When Ni5O12As2 (C2) is calculated with r²SCAN+U shifted to the HSE06 gap, the theoretical onset above band gap is 0.35 eV, the onset of direct absorption at 10 per μm is 1.58 eV, the direct absorption at 589 nm is 0.75 per μm and the efficiency of an ideal solar cell 0.5 μm thick by direct absorption is 20.2 %.